* low-density amorphous InGaZnO4 (5.53 g/cm³), O atom (bonded to 3 In and 1 Zn; 3.71 Å from the defect) at an O vacancy (charge 0; the missing O was bonded to 3 In and 1 Ga; nearest metals In at 2.2 Å, Ga at 2.2 Å, In at 2.4 Å, In at 2.8 Å and In at 3.0 Å): r²SCAN (remark: such values missed their lab check; a learned potential made the glass) ¹⁷O C_Q -1.47 MHz, asymmetry ηQ of the quadrupole coupling tensor 0.15